Relaxed structures from a DFT study of interstitial O near the interface of orthorhombic Hf0.5Zr0.5O2(100) on amorphous SiO2

They can include metastable forms and reference structures, such as a clean host or a free molecule. Learned potentials proposed many of the starting structures, and made any amorphous part.

A periodic cell (Hf25O175Si37Zr25, charge -2), relaxed in r2SCAN:
262
Lattice="11.3069 0 0 0.0483 11.343 0 0 0 25.8547" pbc="T T T"
O 2.876 6.043 0.073
O 11.174 10.297 0.072
O 6.7 1.111 0.162
O 4.964 7.693 0.235
O 9.274 1.886 0.261
O 0.367 6.804 0.262
O 7.28 8.87 0.283
O 2.444 10.948 0.333
O 4.868 4.142 0.402
Zr 2.418 1.869 0.932
Zr 9.117 4.127 0.931
Hf 1.113 5.013 0.943
Hf 3.552 9.307 0.987
Zr 11.283 8.605 1.178
Zr 4.62 5.878 1.254
Zr 6.815 10.731 1.253
Hf 10.445 0.628 1.435
Hf 5.901 2.801 1.352
Hf 8.23 7.395 1.378
O 8.775 10.758 1.747
O 4.242 1.617 1.787
O 10.919 3.703 1.827
O 6.586 6.194 1.833
O 1.865 8.469 1.843
O 7.674 3.337 2.427
O 5.311 10.102 2.385
O 0.914 1.098 2.475
O 2.018 3.412 2.463
O 9.897 7.936 2.543
O 3.154 5.594 2.599
O 8.889 5.616 2.577
O 4.155 7.924 2.638
O 6.472 1.041 2.745
O 11.016 10.244 2.692
O 0.679 6.17 2.917
O 5.27 4.049 3.01
O 7.48 8.655 2.978
O 2.995 10.753 3.037
O 9.766 1.643 3.108
Zr 4.577 0.527 3.614
Zr 0.252 2.864 3.615
Zr 7.046 5.132 3.637
Zr 2.417 7.356 3.599
Zr 9.248 9.706 3.715
Hf 5.639 8.607 3.944
Hf 7.931 1.831 4.017
Hf 3.414 4.098 4
Hf 10.292 6.316 4.01
Hf 1.238 10.903 3.979
O 3.485 2.01 4.463
O 10.325 4.258 4.516
O 5.803 6.543 4.453
O 1.23 8.804 4.484
O 8.077 11.114 4.519
O 0.491 1.299 5.044
O 9.564 8.101 5.05
O 5.057 10.351 5.022
O 7.282 3.574 5.059
O 2.745 5.83 5.093
O 1.668 3.572 5.241
O 8.457 5.842 5.216
O 3.929 8.1 5.249
O 6.169 1.312 5.337
O 10.702 10.395 5.276
O 4.667 4.266 5.716
O 0.177 6.532 5.715
O 6.951 8.82 5.669
O 2.461 11.097 5.719
O 9.154 2.028 5.761
Zr 2.296 1.819 6.294
Zr 9.098 4.096 6.302
Zr 4.564 6.36 6.277
Zr 0.065 8.645 6.274
Zr 6.842 10.904 6.289
Hf 10.359 0.646 6.618
Hf 8.11 7.437 6.59
Hf 3.641 9.692 6.609
Hf 5.846 2.896 6.664
Hf 1.353 5.148 6.66
O 6.421 6.235 7.1
O 1.918 8.565 7.122
O 4.125 1.75 7.186
O 10.94 3.985 7.17
O 8.673 10.841 7.163
O 0.82 1.141 7.613
O 9.883 7.963 7.638
O 5.392 10.246 7.649
O 7.615 3.444 7.723
O 3.131 5.675 7.683
O 11.03 10.232 7.834
O 8.771 5.7 7.85
O 4.27 7.992 7.857
O 6.517 1.175 7.98
O 1.978 3.409 7.959
O 0.739 6.277 8.348
O 7.502 8.57 8.318
O 9.758 1.764 8.428
O 5.225 3.96 8.424
O 3.052 10.821 8.38
Zr 6.933 5.229 8.931
Zr 2.496 7.446 8.892
Zr 9.205 9.754 8.894
Zr 4.737 0.658 8.974
Zr 0.169 2.895 8.976
Hf 10.2 6.435 9.194
Hf 1.21 10.841 9.164
Hf 5.692 8.714 9.29
Hf 7.922 1.941 9.362
Hf 3.417 4.042 9.376
O 1.187 8.78 9.648
O 5.685 6.619 9.676
O 10.31 4.368 9.836
O 8.247 11.284 9.939
O 3.512 1.974 9.998
O 0.617 1.228 10.132
O 9.595 8.17 10.233
O 5.155 10.474 10.238
O 2.711 5.832 10.258
O 7.302 3.715 10.422
O 8.406 5.987 10.416
O 10.693 10.404 10.37
O 3.884 8.212 10.536
O 6.177 1.471 10.641
O 1.61 3.55 10.684
O 7.018 8.959 10.932
O 4.668 4.311 11.044
O 11.281 6.553 11.04
O 9.162 2.218 11.15
O 2.242 10.845 11.141
Zr 9.042 4.293 11.533
Zr 4.433 6.408 11.463
Zr 0.114 8.685 11.47
Zr 2.168 1.567 11.57
Hf 10.022 0.439 11.697
Zr 6.737 10.971 11.681
Hf 1.202 5.277 11.896
Hf 8.225 7.572 11.855
Hf 5.906 3.054 12.145
O 6.371 6.396 12.15
O 1.82 8.202 12.261
Hf 3.328 9.501 12.33
O 0.283 1.502 12.631
O 10.87 3.986 12.555
O 8.466 11.135 12.573
O 2.986 5.814 12.85
O 9.861 8.227 12.889
O 10.975 10.345 12.946
O 3.476 0.994 12.99
O 8.767 5.825 13.021
O 5.161 10.37 13.05
O 6.063 1.264 13.164
O 7.459 3.821 13.241
O 4.598 7.747 13.192
O 1.882 3.246 13.408
Si 0.251 2.864 13.507
O 7.265 8.31 13.527
O 4.543 3.49 13.557
Si 6.093 7.247 13.578
Si 4.786 0.456 13.804
O 0.789 5.857 13.808
Si 10.312 9.318 14.047
Si 7.813 5.159 14.195
O 2.672 9.86 14.16
Si 3.215 3.533 14.449
Si 2.268 6.14 14.359
O 6.471 6.03 14.613
O 0.293 8.714 14.787
O 10.859 2.603 14.88
O 9.168 9.688 15.113
O 2.923 4.924 15.206
O 2.524 7.473 15.199
Si 1.841 8.955 15.215
O 4.732 0.47 15.419
O 8.669 4.966 15.531
O 3.134 2.406 15.57
O 0.444 0.317 15.9
Si 11.131 1.775 16.294
O 9.42 7.415 16.301
Si 4.295 1.694 16.442
O 5.576 2.666 16.635
Si 9.154 8.999 16.622
Si 9.45 5.842 16.699
O 1.757 9.573 16.707
O 10.932 5.237 16.892
O 9.73 1.486 16.969
O 0.746 2.84 17.107
Si 0.518 10.556 17.15
O 10.448 9.67 17.331
O 7.736 9.16 17.431
O 3.657 1.372 17.897
Si 6.347 3.187 17.992
Si 11.303 4.023 17.962
O 7.834 2.758 18.143
O 6.24 4.816 18.056
O 8.72 5.716 18.112
O 0.651 0.152 18.413
Si 9.241 1.883 18.517
O 10.007 3.443 18.627
O 8.247 0.465 18.775
Si 7.322 5.704 18.883
Si 6.94 8.829 18.86
O 6.887 7.232 18.953
O 1.014 4.638 19.052
O 5.506 2.591 19.237
O 5.35 9.139 19.223
Si 4.121 1.806 19.411
O 10.293 1.349 19.703
O 1.335 7.173 19.673
O 7.698 9.591 20.045
O 0.976 9.828 19.999
Si 11.331 11.311 19.962
Si 8.553 10.993 20.13
O 4.394 0.447 20.207
Si 1.293 5.662 20.238
O 3.203 2.735 20.407
O 7.48 5.139 20.391
O 10.017 10.424 20.483
Si 1.545 8.515 20.593
Si 4.742 8.839 20.717
O 3.158 8.657 20.755
O 2.722 5.274 20.899
O 0.847 0.661 21.192
O 5.095 4.358 21.223
O 7.9 0.55 21.362
Si 3.551 3.998 21.397
O 5.397 7.495 21.38
O 0.252 5.642 21.509
Si 6.629 4.572 21.629
Si 4.58 0.172 21.788
O 5.123 9.987 21.823
O 0.832 8.149 22.039
O 7.301 3.169 22.064
Si 7.21 1.577 22.337
O 3.173 0.402 22.506
O 5.645 1.172 22.499
Si 1.589 0.707 22.564
Si 0.418 6.736 22.7
O 6.561 5.673 22.844
Si 5.586 6.974 22.887
O 3.32 3.761 23.009
O 1.37 2.166 23.263
O 4.177 6.695 23.642
O 10.394 6.722 23.636
O 1.635 6.363 23.71
O 1.107 10.96 23.68
O 8.009 1.419 23.765
O 6.309 8.133 23.8
Si 2.524 2.906 24.127
Si 2.857 6.981 24.565
O 3.365 1.831 24.997
O 2.718 8.507 25.112
Si 7.893 1.932 25.25
Si 10.207 6.445 25.226
Si 5.926 8.683 25.24
Si 1.104 11.133 25.252
O 1.878 3.623 25.513
O 10.699 4.808 25.532
O 7.425 3.437 25.642
O 5.244 10.118 25.587
O 0.577 1.255 25.816
O 8.651 5.903 25.802
O 9.691 7.987 25.835

A periodic cell (Hf25O175Si37Zr25), relaxed in r2SCAN:
262
Lattice="11.3069 0 0 0.0483 11.343 0 0 0 25.8547" pbc="T T T"
O 11.195 10.261 0.037
O 2.915 6 0.131
O 6.728 1.083 0.174
O 4.996 7.637 0.222
O 7.306 8.846 0.248
O 9.309 1.9 0.307
O 0.397 6.788 0.278
O 2.46 10.893 0.345
O 4.88 4.111 0.402
Zr 2.421 1.84 0.959
Zr 9.133 4.131 0.96
Hf 1.131 4.991 0.967
Hf 3.581 9.263 0.991
Zr 11.304 8.593 1.19
Zr 4.657 5.833 1.301
Zr 6.832 10.692 1.265
Hf 10.466 0.608 1.442
Hf 5.912 2.784 1.373
Hf 8.246 7.389 1.381
O 8.796 10.747 1.741
O 4.252 1.601 1.78
O 10.937 3.7 1.837
O 6.618 6.182 1.844
O 1.888 8.446 1.839
O 7.689 3.325 2.445
O 5.305 10.085 2.376
O 0.934 1.088 2.465
O 2.032 3.399 2.456
O 9.906 7.93 2.548
O 3.167 5.58 2.63
O 8.91 5.609 2.58
O 4.175 7.9 2.633
O 11.038 10.231 2.685
O 6.481 1.021 2.75
O 0.693 6.158 2.92
O 5.278 4.057 3
O 7.481 8.676 2.951
O 3.004 10.743 3.045
O 9.786 1.622 3.113
Zr 4.585 0.513 3.619
Zr 0.257 2.855 3.626
Zr 2.432 7.344 3.606
Zr 7.067 5.123 3.653
Zr 9.263 9.702 3.717
Hf 5.65 8.597 3.947
Hf 7.944 1.818 4.024
Hf 3.42 4.087 4.018
Hf 10.307 6.31 4.017
Hf 1.252 10.89 3.985
O 3.497 2 4.464
O 10.332 4.251 4.518
O 5.814 6.537 4.455
O 1.236 8.793 4.483
O 8.089 11.104 4.524
O 0.503 1.288 5.041
O 5.065 10.341 5.023
O 7.287 3.564 5.066
O 2.748 5.824 5.111
O 9.567 8.096 5.05
O 1.675 3.564 5.241
O 8.465 5.837 5.216
O 3.935 8.093 5.247
O 6.18 1.303 5.343
O 10.708 10.388 5.273
O 4.677 4.263 5.718
O 0.18 6.527 5.721
O 6.959 8.814 5.664
O 2.467 11.088 5.725
O 9.164 2.024 5.761
Zr 2.301 1.809 6.296
Zr 9.101 4.091 6.306
Zr 4.565 6.356 6.28
Zr 0.07 8.638 6.272
Zr 6.845 10.895 6.291
Hf 10.362 0.64 6.615
Hf 8.115 7.434 6.589
Hf 3.646 9.685 6.612
Hf 5.849 2.888 6.668
Hf 1.358 5.142 6.665
O 6.421 6.239 7.103
O 1.922 8.561 7.125
O 4.129 1.745 7.19
O 10.945 3.981 7.168
O 8.674 10.843 7.171
O 0.818 1.139 7.612
O 9.883 7.966 7.642
O 7.613 3.444 7.727
O 3.137 5.668 7.697
O 5.394 10.243 7.657
O 8.774 5.699 7.842
O 11.032 10.225 7.829
O 4.27 7.989 7.863
O 6.516 1.168 7.99
O 1.983 3.403 7.957
O 7.501 8.571 8.324
O 9.754 1.764 8.427
O 5.222 3.959 8.431
O 0.742 6.274 8.35
O 3.053 10.821 8.381
Zr 6.925 5.238 8.92
Zr 2.495 7.442 8.89
Zr 9.207 9.753 8.889
Zr 4.73 0.656 8.975
Zr 0.164 2.896 8.965
Hf 10.197 6.442 9.185
Hf 1.208 10.837 9.154
Hf 5.689 8.717 9.292
Hf 7.916 1.946 9.357
Hf 3.412 4.052 9.37
O 5.67 6.62 9.688
O 1.191 8.776 9.653
O 10.297 4.376 9.824
O 3.506 1.98 10.005
O 8.269 11.293 9.97
O 0.608 1.224 10.127
O 9.593 8.174 10.241
O 2.706 5.837 10.275
O 5.147 10.477 10.253
O 7.28 3.722 10.421
O 8.389 6.004 10.394
O 10.696 10.396 10.362
O 6.173 1.476 10.65
O 3.877 8.221 10.559
O 1.583 3.557 10.665
O 7.01 8.969 10.941
O 11.282 6.561 11.037
O 9.151 2.229 11.142
O 4.648 4.315 11.068
O 2.232 10.844 11.133
Zr 2.147 1.57 11.543
Zr 9.025 4.304 11.49
Zr 4.431 6.419 11.474
Zr 0.119 8.687 11.46
Hf 9.984 0.436 11.663
Zr 6.733 10.977 11.687
Hf 8.226 7.589 11.842
Hf 1.2 5.28 11.885
Hf 5.886 3.059 12.135
O 6.372 6.41 12.163
O 1.814 8.229 12.298
Hf 3.329 9.521 12.316
O 10.829 4.01 12.546
O 0.237 1.502 12.631
O 8.46 11.134 12.597
O 2.978 5.818 12.866
O 9.863 8.239 12.906
O 10.984 10.366 12.938
O 3.446 0.979 12.976
O 8.769 5.842 12.974
O 5.156 10.381 13.076
O 6.057 1.276 13.164
O 7.441 3.833 13.243
O 4.598 7.752 13.216
O 1.833 3.28 13.339
Si 0.214 2.879 13.458
O 7.278 8.324 13.541
O 4.488 3.429 13.578
Si 6.099 7.267 13.585
Si 4.768 0.484 13.786
O 0.767 5.867 13.809
Si 10.316 9.35 14.027
Si 7.821 5.184 14.14
O 2.687 9.871 14.183
Si 3.133 3.51 14.417
Si 2.247 6.134 14.359
O 6.502 6.05 14.628
O 0.277 8.774 14.837
O 10.869 2.65 14.882
O 9.197 9.755 15.13
O 2.863 4.891 15.212
O 2.493 7.46 15.227
Si 1.849 8.955 15.201
O 4.707 0.58 15.412
O 8.764 5.024 15.439
O 2.852 2.33 15.492
O 0.386 0.365 16.006
Si 11.079 1.828 16.267
O 9.461 7.483 16.331
Si 4.087 1.759 16.362
O 5.114 3.028 16.458
Si 9.443 5.904 16.631
Si 9.189 9.061 16.615
O 1.773 9.594 16.713
O 9.625 1.571 16.944
O 10.921 5.297 16.945
O 0.634 2.833 17.201
Si 0.547 10.551 17.165
O 7.567 3.098 17.263
O 10.447 9.744 17.398
O 7.788 9.226 17.465
Si 6.06 3.503 17.673
O 3.656 1.362 17.879
Si 8.851 2.501 18.005
Si 11.286 4.095 17.98
O 6.065 5.086 18.012
O 8.617 5.69 17.984
O 0.79 0.06 18.518
O 9.907 3.538 18.632
O 7.685 0.53 18.906
Si 7.286 5.765 18.857
Si 7.081 8.875 18.915
O 5.568 2.703 18.984
O 0.956 4.552 19.149
O 7.057 7.303 19.137
Si 4.251 1.835 19.336
O 5.524 9.24 19.282
O 8.288 1.809 19.382
O 1.524 7.046 19.712
Si 0.312 11.003 19.996
O 0.626 9.443 20.105
O 7.997 9.582 20.053
O 10.049 11.226 20.112
O 4.69 0.548 20.183
Si 8.47 11.116 20.191
O 7.489 5.003 20.262
Si 1.362 5.558 20.319
O 3.291 2.683 20.358
Si 1.659 8.36 20.647
O 3.17 8.93 20.567
Si 4.785 8.922 20.716
O 2.783 5.154 20.942
O 0.959 0.527 21.15
O 5.17 4.226 21.211
Si 3.63 3.886 21.429
O 5.258 7.517 21.374
O 7.91 0.446 21.544
Si 6.693 4.53 21.586
O 0.299 5.597 21.553
Si 4.698 0.242 21.779
O 5.194 10.039 21.827
O 7.419 3.168 22.069
O 1.119 8.005 22.138
O 3.243 0.436 22.392
Si 7.27 1.605 22.444
Si 1.673 0.691 22.575
O 5.698 1.235 22.575
O 6.609 5.713 22.707
Si 0.523 6.633 22.794
Si 5.571 6.959 22.866
O 3.399 3.654 23.023
O 1.387 2.164 23.181
O 4.204 6.589 23.643
O 10.468 6.727 23.654
O 1.201 10.941 23.666
O 8.098 1.444 23.824
O 1.698 6.179 23.794
O 6.286 8.124 23.762
Si 2.527 2.861 24.143
Si 2.91 6.899 24.613
O 3.313 1.729 24.971
O 2.754 8.441 25.084
Si 5.939 8.648 25.233
Si 7.927 1.929 25.319
Si 10.237 6.433 25.252
Si 1.138 11.099 25.259
O 1.898 3.593 25.505
O 10.72 4.795 25.54
O 5.253 10.08 25.582
O 7.437 3.43 25.672
O 0.596 1.221 25.795
O 8.672 5.895 25.798
O 9.719 7.973 25.838

A periodic cell (Hf25O175Si37Zr25, charge -1, net moment 1 μB), relaxed in r2SCAN:
262
Lattice="11.3069 0 0 0.0483 11.343 0 0 0 25.8547" pbc="T T T"
O 11.169 10.269 0.047
O 2.897 6.004 0.083
O 6.711 1.087 0.153
O 4.974 7.657 0.23
O 9.288 1.873 0.262
O 0.383 6.785 0.262
O 7.29 8.853 0.279
O 2.435 10.9 0.337
O 4.879 4.119 0.388
Zr 9.123 4.114 0.935
Zr 2.41 1.833 0.958
Hf 1.124 4.992 0.955
Hf 3.561 9.274 0.989
Zr 11.29 8.59 1.179
Hf 5.908 2.783 1.349
Zr 4.635 5.842 1.272
Zr 6.819 10.711 1.258
Hf 10.446 0.609 1.434
Hf 8.237 7.38 1.379
O 8.78 10.745 1.745
O 4.247 1.605 1.782
O 10.926 3.689 1.825
O 6.598 6.182 1.833
O 1.872 8.444 1.837
O 7.676 3.324 2.425
O 5.307 10.085 2.382
O 0.915 1.084 2.466
O 2.021 3.393 2.462
O 9.901 7.925 2.542
O 3.148 5.577 2.599
O 8.897 5.603 2.575
O 4.16 7.905 2.638
O 6.475 1.026 2.742
O 11.024 10.229 2.684
O 0.68 6.153 2.913
O 5.268 4.053 2.992
O 7.482 8.649 2.97
O 2.995 10.748 3.033
O 9.77 1.629 3.103
Zr 4.58 0.515 3.616
Zr 0.249 2.854 3.619
Zr 7.053 5.122 3.64
Zr 2.42 7.341 3.602
Zr 9.252 9.696 3.715
Hf 5.643 8.595 3.946
Hf 7.934 1.82 4.018
Hf 3.415 4.087 4.004
Hf 10.296 6.307 4.012
Hf 1.241 10.89 3.98
O 3.491 2.002 4.46
O 10.326 4.249 4.514
O 5.806 6.534 4.452
O 1.234 8.795 4.48
O 8.081 11.104 4.518
O 0.494 1.288 5.038
O 9.565 8.093 5.048
O 5.059 10.342 5.02
O 7.282 3.565 5.056
O 2.748 5.821 5.095
O 1.67 3.564 5.24
O 8.459 5.835 5.215
O 6.173 1.304 5.338
O 3.931 8.092 5.251
O 10.704 10.387 5.273
O 4.671 4.261 5.713
O 0.18 6.526 5.713
O 6.953 8.815 5.666
O 2.464 11.09 5.718
O 9.158 2.023 5.756
Zr 2.297 1.812 6.294
Zr 9.097 4.091 6.304
Zr 4.564 6.354 6.279
Zr 0.067 8.638 6.273
Zr 6.842 10.896 6.29
Hf 10.359 0.641 6.616
Hf 8.111 7.433 6.59
Hf 3.643 9.687 6.61
Hf 5.845 2.89 6.665
Hf 1.355 5.143 6.662
O 6.419 6.237 7.101
O 1.919 8.563 7.123
O 4.125 1.748 7.185
O 10.941 3.985 7.167
O 8.672 10.842 7.165
O 0.817 1.14 7.609
O 9.882 7.965 7.638
O 7.611 3.445 7.722
O 3.133 5.672 7.689
O 5.392 10.245 7.651
O 8.77 5.7 7.847
O 11.031 10.228 7.831
O 4.268 7.992 7.864
O 6.516 1.173 7.986
O 1.979 3.407 7.96
O 0.74 6.279 8.346
O 7.5 8.571 8.32
O 9.755 1.767 8.424
O 5.221 3.96 8.427
O 3.053 10.824 8.379
Zr 6.926 5.235 8.927
Zr 2.497 7.445 8.893
Zr 9.203 9.756 8.892
Zr 4.733 0.659 8.975
Zr 0.165 2.898 8.972
Hf 10.198 6.439 9.189
Hf 1.21 10.841 9.159
Hf 5.69 8.717 9.294
Hf 7.918 1.947 9.361
Hf 3.413 4.049 9.378
O 5.676 6.622 9.685
O 1.193 8.782 9.653
O 10.301 4.376 9.826
O 3.512 1.98 10.003
O 8.262 11.294 9.954
O 0.619 1.228 10.126
O 9.594 8.174 10.235
O 5.16 10.481 10.242
O 2.709 5.84 10.27
O 7.29 3.723 10.422
O 8.396 6 10.407
O 10.695 10.404 10.362
O 3.881 8.223 10.56
O 6.177 1.478 10.652
O 1.6 3.559 10.679
O 7.017 8.969 10.936
O 11.284 6.562 11.035
O 9.16 2.232 11.142
O 4.656 4.317 11.061
O 2.241 10.847 11.146
Zr 9.032 4.306 11.513
Zr 4.43 6.42 11.477
Zr 0.114 8.691 11.461
Zr 2.16 1.57 11.56
Hf 10.002 0.445 11.674
Zr 6.73 10.979 11.69
Hf 1.203 5.288 11.896
Hf 8.224 7.585 11.85
Hf 5.895 3.064 12.149
O 6.369 6.412 12.161
O 1.806 8.223 12.295
Hf 3.316 9.512 12.354
O 10.855 4.009 12.539
O 0.265 1.512 12.621
O 8.461 11.146 12.581
O 2.977 5.838 12.868
O 9.862 8.241 12.893
O 10.981 10.365 12.934
O 3.457 0.999 12.997
O 8.77 5.84 13.003
O 5.151 10.385 13.07
O 6.055 1.278 13.173
O 7.453 3.834 13.243
O 4.597 7.756 13.219
O 1.857 3.275 13.386
Si 0.232 2.881 13.474
O 7.271 8.326 13.533
O 4.52 3.479 13.578
Si 6.098 7.263 13.589
Si 4.774 0.479 13.807
O 0.772 5.875 13.812
Si 10.306 9.35 14.028
Si 7.824 5.176 14.176
O 2.668 9.875 14.203
Si 3.176 3.541 14.443
Si 2.247 6.16 14.372
O 6.494 6.047 14.625
O 0.267 8.77 14.826
O 10.832 2.632 14.854
O 9.162 9.748 15.092
O 2.894 4.93 15.215
O 2.479 7.486 15.242
Si 1.82 8.98 15.245
O 4.715 0.525 15.429
O 3.011 2.391 15.547
O 8.72 4.989 15.495
O 0.424 0.376 15.965
Si 11.092 1.841 16.268
O 9.415 7.465 16.271
Si 4.199 1.734 16.421
O 5.383 2.833 16.586
Si 9.13 9.041 16.58
Si 9.455 5.893 16.658
O 1.709 9.619 16.748
O 10.964 5.347 16.902
O 9.706 1.542 16.974
O 0.721 2.882 17.088
Si 0.46 10.592 17.164
O 7.709 9.194 17.385
O 10.389 9.726 17.353
O 3.637 1.369 17.907
O 7.711 2.879 17.874
Si 6.211 3.326 17.9
Si 11.317 4.094 17.913
O 8.677 5.752 18.044
O 6.154 4.944 18.063
Si 9.047 2.075 18.399
O 0.548 0.157 18.507
O 9.941 3.57 18.491
O 8.231 0.582 18.743
Si 7.001 8.871 18.846
Si 7.317 5.749 18.873
O 6.964 7.289 19.032
O 1.012 4.549 19.085
O 5.505 2.636 19.178
O 5.432 9.197 19.25
Si 4.161 1.794 19.405
O 1.513 7.03 19.691
O 9.814 1.924 19.87
O 0.915 9.529 19.915
O 7.852 9.635 19.974
Si 0.274 10.998 20.02
Si 8.532 11.109 20.092
O 4.506 0.446 20.199
O 7.499 5.109 20.346
Si 1.339 5.538 20.285
O 3.248 2.663 20.456
O 10.066 10.768 20.454
Si 1.676 8.342 20.617
O 3.224 8.756 20.738
Si 4.827 8.869 20.736
O 2.74 5.156 20.972
O 0.981 0.536 21.137
O 5.141 4.311 21.233
O 7.833 0.541 21.354
O 5.405 7.494 21.382
Si 3.615 3.912 21.458
O 0.262 5.594 21.516
Si 6.675 4.568 21.618
Si 4.658 0.184 21.792
O 5.23 10.006 21.837
O 0.942 8.06 22.049
O 7.368 3.183 22.069
Si 7.233 1.605 22.361
O 3.23 0.342 22.487
O 5.658 1.229 22.523
Si 1.663 0.671 22.572
Si 0.459 6.661 22.731
O 6.604 5.681 22.813
Si 5.604 6.96 22.892
O 3.407 3.69 23.065
O 1.417 2.149 23.193
O 4.194 6.653 23.627
O 10.427 6.708 23.638
O 1.67 6.273 23.726
O 1.134 10.944 23.666
O 8.044 1.405 23.765
O 6.314 8.122 23.798
Si 2.541 2.859 24.15
Si 2.884 6.934 24.577
O 3.334 1.745 24.999
O 2.731 8.464 25.094
Si 10.222 6.425 25.235
Si 5.932 8.66 25.247
Si 7.908 1.914 25.257
Si 1.108 11.104 25.252
O 1.888 3.585 25.514
O 10.712 4.79 25.53
O 7.435 3.418 25.636
O 5.244 10.092 25.588
O 0.58 1.228 25.799
O 8.662 5.886 25.798
O 9.703 7.966 25.831
